low-density amorphous InGaZnO4 (5.24 g/cm³), Ga atom (bonded to 4 O at 1.80 to 1.87 Å), undefected host, quenched structure no. 1; r2SCAN meta-GGA (remark: such values missed their lab check; a learned potential made the glass); ⁷¹Ga QCC (C_Q): -14.0 MHz; EFG asymmetry parameter η: 0.54
orthorhombic TiSi2 [Fddd], Ti vacancy (Vac(Ti)) diffusion, self-diffusion, cell setting with a < b < c, chemical potentials bounded by the elemental phases or spontaneous vacancy formation, competing compounds not considered; RPBE on r2SCAN geometries (remark: the same calculation in r2SCAN missed its lab check; an upper bound; diffusion in real samples may be far faster); diffusion activation energy at the equilibrium vacancy concentration under Ti-rich conditions: 7.37 eV; diffusion activation energy at the equilibrium vacancy concentration under Si-rich conditions: 5.83 eV
bare (110) face of RuAl, surface Ru atom (bonded to H, 6 Al and 4 Ru; 0.1 Å above the adsorbate-free surface's top heavy atom) beside reacted MeSH (split into CH3S (on Ru) and H (on Ru)), areal coverage of 1.00 per square nanometer; r2SCAN ΔSCF on r2SCAN+rVV10 geometries (remark: its lab check passed, but had no case like this; its calibration, in a metal, may not carry over; other products may be lower); Ru 3d5/2 core-level binding energy relative to EF (calibrated against one experimental peak): 278.62 eV
amorphous In-Ga-Zn oxide (In:Ga:Zn = 2:2:1), O atom (bonded to 2 In, 1 Ga and 1 Zn; 3.46 Å from the defect) at interstitial H (charge +1; as a hydroxyl; nearest metals Ga at 2.4 Å, In at 2.5 Å, Ga at 2.5 Å, Zn at 2.6 Å and Ga at 2.9 Å); r2SCAN meta-GGA (remark: not checked against measurements; a learned potential made the glass; without the cell's charged background, about 0.2 eV higher per unit of positive charge; with the core hole its sign may differ); initial-state O 1s core-level binding energy shift relative to the O average in the defect-free film: 0.19 eV; initial-state O 1s core-level binding energy shift relative to the same atom in the defect-free structure: 0.22 eV
the gas-phase ion-pair formation e⁻ + SnMe2I → SnMe2⁺ + I⁻ + e⁻; B2GP-PLYP-D3(BJ)//ωB97X-D3(BJ) (remark: not checked against measurements); thermodynamic threshold (T = 0 K): 6.61 eV
P42/nmc tetragonal ZrO2 containing 12.5% cerium on the metal sites, lattice-matched to the polar phase's (111) plane under 0% biaxial strain, own minimum-energy orientation, cation disorder from a single Zr28Ce4O64 SQS; r2SCAN meta-GGA (remark: not checked against measurements); direction-averaged optical permittivity: 5.33
amorphous InGaZnO_x (In/Ga/Zn molar ratio 3/1/1), O atom (bonded to 1 In, 1 Ga and 2 Zn; 2.57 Å from the defect) at an O vacancy holding one H (charge -1; as H on metal; the missing O was bonded to 2 In and 1 Zn; nearest metals In at 1.6 Å, In at 2.1 Å, In at 2.2 Å, Zn at 2.6 Å and Zn at 3.1 Å); LAK on r2SCAN geometries (remark: such values missed their lab check; a learned potential made the glass; it may ionize in a larger cell; metals trap two of the electrons, and in HSE06 such forms are almost never as stable as charge +1); NQCC C_Q for ¹⁷O: -3.20 MHz
gas-phase ion-pair formation e⁻ + ZnEt(OtBu) → ZnEt⁻ + OtBu⁺ (rearranged) + e⁻; B2GP-PLYP-D3(BJ)//ωB97X-D3(BJ) (remark: not checked against measurements); thermodynamic threshold (T = 0 K): 8.94 eV
amorphous SiO2 with 4.1×10¹⁴ OH/cm², reaction O-H* + MoO2Br2 → O-MoO2Br* + HBr at a full inhibitor layer of acetic acid (bound by AcOH + OH* → C2H3O2* + H2O; 3.4 per nm²), 1.45 nm² surface unit cell, gas-phase pressure of 10 Pa; transition-state theory on optB88-vdW//r2SCAN+rVV10 (remark: not checked against measurements; one patch of a glass that a learned potential made; the slab has a lower form; with estimated vibrations); Arrhenius activation energy for reaction from the adsorbed state (400 °C): 1.53 eV; decadic logarithm of the rate coefficient in s⁻¹ for reaction out of the adsorbed state at 400 °C: 1.8; base-10 logarithm of the reverse rate coefficient in s⁻¹ at 400 °C: 4.4; Ea for desorption of the gaseous product (Arrhenius, 400 °C): 0.29 eV; common logarithm of k_des in s⁻¹ for the volatile product at 400 °C: 12.6; log10 of the reactive sticking probability at 400 °C: -9.5
H-terminated Si(100)-(2×1), one H per dimer atom, etch step (*Si)2(*SiH)SiH + HF(g) + H2O(g) → (*Si)2SiHF + *SiH2 + H2O(g) (HF breaking the Si-Si dimer bond, with H2O as the proton's relay), surface area of 1.18 nm² per cell; ωB97M-V//r2SCAN+rVV10 (remark: r2SCAN+rVV10 missed its lab check on barriers); activation barrier relative to the adsorbed state: 1.36 eV; transition state energy with respect to the separated reactants: 0.70 eV; energy barrier of the back reaction from the adsorbed products: 2.25 eV
amorphous oxide of In and Zn in the atomic ratio 1:3, In atom (bonded to 5 O; 3.88 Å from the defect) at an O vacancy holding one H (charge -1; as H on metal; the missing O was bonded to 1 In and 3 Zn; nearest metals In at 1.4 Å, Zn at 1.8 Å, Zn at 2.1 Å, Zn at 2.7 Å and Zn at 3.3 Å); r2SCAN meta-GGA (remark: not checked against measurements; a learned potential made the glass; it may ionize in a larger cell; metals trap two of the electrons, and in HSE06 such forms are almost never as stable as charge +1; without the cell's charged background, about 0.2 eV higher per unit of positive charge; with the core hole its sign may differ); initial-state In 1s core-level binding energy shift relative to the In average in the defect-free film: 0.32 eV; initial-state In 1s core-level binding energy shift relative to the same atom in the defect-free structure: 0.03 eV
Cu/Ta(2 ML)/Mo(110) (single adatom, pseudomorphic film); r2SCAN+rVV10 (remark: the added element's arrangement is assumed); adatom–Ta bond length (shortest) at the lowest-barrier diffusion transition state: 2.52 Å; Δz from the clean surface's topmost atom, at the saddle point of the hop with the lowest activation energy: 2.06 Å; atoms-in-molecules (AIM) charge at the saddle point of the minimum-barrier hop: -0.34 e; abs(μ_spin) on the adatom (Hirshfeld, easiest-hop saddle): 0.00 μB